Simulation summary

DFT-r2SCAN predicts that a free-standing 0.95 nm diameter [2-1-10] nanowire of Al3Ir in P63/mmc (20 atoms per repeat, as Al15Ir5) has a broken-bond fraction of the ideal bulk-truncated structure (bulk bonds ≤ 3.06 Å) of 26 % and a fraction of atoms with CN < CN_bulk in the ideal bulk-truncated structure of 75 %.
DFT-r2SCAN predicts that a freestanding [010]-oriented nanowire, 0.87 nm in diameter, of PdSi in Pnma (Pd7Si7 per period, 14 atoms in total) has a broken-bond fraction of the ideal bulk-truncated structure (bulk bonds ≤ 2.93 Å) of 30 % and a fraction of atoms with CN < CN_bulk in the ideal bulk-truncated structure of 79 %.
DFT-r2SCAN predicts that a freestanding [001]-oriented nanowire, 0.77 nm in diameter, of Al3Hf in I4/mmm (D0₂₂ phase, 24 atoms per 1D unit cell, Al18Hf6) has a broken-bond fraction of the ideal bulk-truncated structure (bulk bonds ≤ 3.33 Å) of 36 % and a fraction of atoms with CN < CN_bulk in the ideal bulk-truncated structure of 100 %.